Computed values

Within r2SCAN, Al20Gd12O47S in P1, #1 is found to have a formation energy of -3.46 eV per atom.